Compound	Space group	Theory	Remark	Energy relative to the Pca21 structure [meV/atom]
monoclinic cobalt phosphosulfide	P2_1/c	PBE0	doubtful: it includes the strain energy of another functional's geometry	2.99